Calculated properties

CaRh$_{3}$Sn$_{2}$ [P6/mmm, No. 191]
functional: DFT (r2SCAN)
formation energy: -0.57 eV per atom

TmN [Fm$\bar{3}$m, No. 225]
functional: DFT (r2SCAN)
formation energy: -2.13 eV per atom
measured: formation enthalpy -334 kJ/mol (rock salt)